Computed values

formula, symmetry, case, theory, remark, result, experiment
Mg1 O1, Ibam, "arsenic on the oxygen site (site 2 of 3), 1 in 24", HSE06, doubtful, theoretical maximum gap around the Fermi energy 1.545 eV, undoped Mg1 O1 (Fm-3m): band gap = 7.8 eV (direct)
Ge1 Y1, Pnma, "(100)-oriented surface, 7.9 Å film", PBEsol, -, work function Φ 2.53 eV, -
Mo1 O6 Ra2 Y1, Fm-3m, "(110)-oriented surface, 6.0 Å film", r²SCAN, -, average DOS within approximately ±0.2 eV of the Fermi level 0.580 states/eV per atom, -
Ge3 S2 Se2 Sn1, R3m, "(11-20)-oriented surface, 9.8 Å film", HSE06, -, CBM depth below vacuum 3.88 eV, -
Pt5 Sb1 Sn1, P4/mmm, "neutral platinum vacancy (10-fold site), 28-atom cell, from the pure elements", rev-vdW-DF2, doubtful: it includes the strain energy of another functional's geometry, E_f 0.27 eV, -
Ca5Au2, P-1, -, PBEsol, -, average DOS within approximately ±0.4 eV of the Fermi level 0.834 states/eV per atom, -
Ga1 O1, Immm, "(010)-oriented surface, 6.0 Å film", PBEsol+D3, -, CBM depth below vacuum 3.35 eV, -
Ga2 In1 Se1 Te2, Cm, "atomically thin sheet, 2 layers", optB88-vdW, -, average electron effective mass 0.25 m₀, -
NiTl2OsO6, Fm-3m, -, PBEsol+DMFT, not the ground state, largest local d moment surviving at long times in the paramagnet 1.864 μ_B; max. d-shell μ_inst 1.911 μ_B, -
Cu4 Mg1 Sc1, F-43m, "silver on the magnesium site, 25% Ag", HSE06, -, average DOS within approximately ±0.4 eV of the Fermi level 0.390 states/eV per atom, -
As2 Ba1 Cu4, R-3m, -, BEEF-vdW, -, average DOS within approximately ±0.4 eV of the Fermi level 0.266 states/eV per atom, -
CaPtAuAl2, P4/nmm, "neutral Au-on-Ca antisite, 30-atom cell, from the pure elements", r²SCAN, -, E_f 2.67 eV, -
AlB2-type MgB2, P6/mmm, -, BEEF-vdW, -, average DOS within approximately ±0.4 eV of the Fermi level 0.217 states/eV per atom, -
O1 S1 Sc2 Zr6, Fm-3m, -, MACE-MPA-0 (machine-learned potential), -, volume per atom 21.0 Å³/atom, -
Hf1 Se3 Te1 Ti1, P21/m, "indium on the titanium site, 1 in 4", TASK, "doubtful: the average over energy may be far from the value at the Fermi level itself, and can even change the other way", average DOS within approximately ±0.4 eV of the Fermi level 0.249 states/eV per atom, -
Cu1 Ni1 Si2 Y1, I-4m2, "(100)-oriented surface, 11.8 Å film", r²SCAN, -, ⟨dNN⟩ 2.427 Å; distance between the top and bottom atomic planes of the slab 10.23 Å; smallest interatomic separation 2.229 Å, -
Cr1 Si1, P4/nmm, "neutral silicon vacancy, 32-atom cell, Cr-rich", PBEsol, -, E_f 1.79 eV, -
Ca2 Ni3 O8, C2/m, -, HSEsol, -, theoretical minimum direct band gap 2.717 eV, -
Au2 Ga1 Mn1, Fm-3m, "germanium on the gallium site, 1 in 8", PBEsol+DMFT, -, largest local d moment surviving at long times in the paramagnet 3.828 μ_B; max. d-shell μ_inst 3.920 μ_B, -
As1 Cu1 O4 Tl2, P21, "phosphorus on the arsenic site, 1 in 4", r²SCAN, -, substitution energy E_sub -3.89 eV, -
Pt1 Rh5, P4/mmm, "(110)-oriented surface, 5.7 Å film", r²SCAN, -, surface energy γ 2.47 J m⁻², -
Au1 O3 Ra2, Immm, "(001)-oriented surface, 6.7 Å film", PET-MAD-S 1.6 (machine-learned potential), -, surface energy γ 0.42 J m⁻², -
Ba1 H1 O2 V1, P4/mmm, "neutral oxygen self-interstitial, 30-atom cell", HSE06, -, average DOS within approximately ±0.4 eV of the Fermi level 0.003 states/eV per atom; net magnetic moment of the simulation cell (spin only) 12 μ_B; largest on-site spin moment 1.580 μ_B, -
SrNiAs2, Cmcm, -, PBEsol, -, volume per atom 19.4 Å³/atom, -